Calculated properties

According to TASK, an As vacancy with added O near the interface of Al2O3 on As-terminated In0.5Ga0.5As(001) (1.1 Å into the In0.5Ga0.5As from interface 1, the upper As-terminated (001) face of In0.5Ga0.5As against Al2O3) (remark: one site in one model; shallow levels aren't counted; includes a wider rearrangement of the stack) has a stable charge state at the VBM of In₀.₅Ga₀.₅As of 1 e and a charge state with the lowest formation energy for EF at the CBM of In₀.₅Ga₀.₅As of -1 e.